Simulation summary

Crystal	Space group	Case	Theory	Remark	Result
Pt₂La₂Ge₃	P2₁/m	-	r2SCAN-L	-	density of states N(E) averaged over approximately EF ± 0.4 eV 0.418 states/eV per atom
CuAg₅	P3̄m1	Li replacing Cu (Li_{Cu}), 1 of 4 replaced	r²SCAN	-	density of states N(E) averaged over approximately EF ± 0.4 eV 0.242 states/eV per atom
Pd₆TaMg	P4/mmm	Cu replacing Mg (Cu_{Mg}), 1 of 4 replaced	r²SCAN	-	density of states N(E) averaged over approximately EF ± 0.4 eV 0.527 states/eV per atom
BiSn₂Zn₂AsSb₂	P1	-	AM05	-	density of states N(E) averaged over approximately EF ± 0.4 eV 0.074 states/eV per atom; formation energy referenced to the Cc phases of ZnSnAsSb and ZnSnBiSb 6.677 meV per atom
Hf2TaS5Te	P3m1	-	rVV10	-	density of states N(E) averaged over approximately EF ± 0.4 eV 0.364 states/eV per atom
Al₅Mo	P6₃22	Pd replacing Al (Pd_{Al}) (site 3 of 3), 1 of 40 replaced	GGA-PBEsol	-	density of states N(E) averaged over approximately EF ± 0.4 eV 0.264 states/eV per atom
L10 MnPt	-	Si replacing Mn (Si_{Mn}), 1 of 16 replaced	HSE	not the ground state	density of states N(E) averaged over approximately EF ± 0.4 eV 0.209 states/eV per atom; spin polarisation of the electronic states near the Fermi level -4.21 %; total spin magnetic moment of the cell 68.8 μ_B; maximum local spin moment 4.315 μ_B
CoTiGe	Pnma	Si replacing Ge (Si_{Ge}), 1 of 8 replaced	GGA-PBEsol	-	density of states N(E) averaged over approximately EF ± 0.4 eV 0.768 states/eV per atom
manganese disulfide (MnS₂)	Pm	neutral Cu interstitial (Cuᵢ), cell size N_atoms = 24	HSE	-	density of states N(E) averaged over approximately EF ± 0.4 eV 0.221 states/eV per atom; spin polarisation of the electronic states near the Fermi level 18.23 %; total spin magnetic moment of the cell 0.643 μ_B; maximum local spin moment 3.631 μ_B
Pd₃CrTi₄	P4/mmm	-	r²SCAN	-	density of states N(E) averaged over approximately EF ± 0.4 eV 1.089 states/eV per atom
Mn3FeNi12	Cmmm	neutral Ni vacancy (site 4 of 5), 32-atom cell	GGA-PBEsol	-	density of states N(E) averaged over approximately EF ± 0.4 eV 1.057 states/eV per atom; spin polarisation of the electronic states near the Fermi level 5.29 %; total spin magnetic moment of the cell 37.02 μ_B; maximum local spin moment 3.196 μ_B
Al₄Cu₃PtLa₂	P4̄m2	Si replacing Al (Si_{Al}) (site 2 of 3), 1 of 16 replaced	r²SCAN	-	density of states N(E) averaged over approximately EF ± 0.4 eV 0.580 states/eV per atom
Mn3Cr4Fe3CoSi5	R3m	-	GGA-PBEsol	doubtful	density of states N(E) averaged over approximately EF ± 0.4 eV 0.762 states/eV per atom; spin polarisation of the electronic states near the Fermi level 55.13 %; maximum local spin moment 2.346 μ_B; formation energy referenced to the R3m phases of Mn₃Cr₅Fe₃Si₅ and Mn₃Fe₃Co₅Si₅ -9.715 meV per atom
AuCu₃Co₃Sc₂	Cm	-	BEEF-vdW	-	density of states N(E) averaged over approximately EF ± 0.4 eV 0.688 states/eV per atom; spin polarisation of the electronic states near the Fermi level -28.07 %; maximum local spin moment 1.303 μ_B
ordered W₁.₅Mo₁.₅Al	Pmm2	Si replacing Al (Si_{Al}) (site 1 of 2), 1 of 8 replaced	r²SCAN	-	density of states N(E) averaged over approximately EF ± 0.4 eV 0.414 states/eV per atom
infinite-layer CuCaO₂	-	Sn replacing Cu (Sn_{Cu}), doped with 8.33% tin	GGA-PBEsol	-	density of states N(E) averaged over approximately EF ± 0.4 eV 0.146 states/eV per atom
Zr3Ti3Au2	Pmm2	-	r2SCAN+D3(BJ)+SOC	-	density of states N(E) averaged over approximately EF ± 0.4 eV 0.987 states/eV per atom
Al₃Cu₂Ti₅	P1̄	neutral vacant Cu site (Vac_{Cu}), cell size N_atoms = 30	BEEF-vdW	-	density of states N(E) averaged over approximately EF ± 0.4 eV 0.994 states/eV per atom
GaZnTiHf	I4̄m2	neutral Ti antisite on the Ga site (Ti_{Ga}), cell size N_atoms = 32	r²SCAN	-	density of states N(E) averaged over approximately EF ± 0.4 eV 0.802 states/eV per atom
Zr₅Si₃N	P3̄1m	neutral vacant Zr site (Vac_{Zr}) (17-fold site), cell size N_atoms = 54	HISS	-	density of states N(E) averaged over approximately EF ± 0.4 eV 0.321 states/eV per atom
BiAg₆Mg	P6̄m2	Cd replacing Ag (Cd_{Ag}) (site 2 of 2), 1 of 18 replaced	r2SCAN+SOC	-	density of states N(E) averaged over approximately EF ± 0.4 eV 0.313 states/eV per atom
Mo₂TiSi₂C₅	R3m	neutral vacant Si site (Vac_{Si}) (site 1 of 2), cell size N_atoms = 40	GAM	-	density of states N(E) averaged over approximately EF ± 0.4 eV 0.410 states/eV per atom
Al₈Fe₅	I4̄3m	Ru replacing Fe (Ru_{Fe}) (13-fold site), 1 of 10 replaced	HSE	-	density of states N(E) averaged over approximately EF ± 0.4 eV 0.273 states/eV per atom; spin polarisation of the electronic states near the Fermi level -4.04 %; total spin magnetic moment of the cell 19.25 μ_B; maximum local spin moment 2.791 μ_B
Bi₂Cu₂YTe₂O₄	I4/mmm	neutral Cu antisite on the Te site (Cu_{Te}), cell size N_atoms = 33	rVV10	-	density of states N(E) averaged over approximately EF ± 0.4 eV 0.186 states/eV per atom